{"compound": "MnS2", "space_group": "Pnnm", "system": "+4.5% biaxial strain in the (001) plane, other dimensions held", "method": "RPBE", "remark": "doubtful", "average DOS within approximately ±0.2 eV of the Fermi level [states/eV per atom]": 0.322}
{"compound": "Sr₂TiSnO₆", "space_group": "#87", "method": "optB88-vdW", "m_e* [m_e]": 0.55}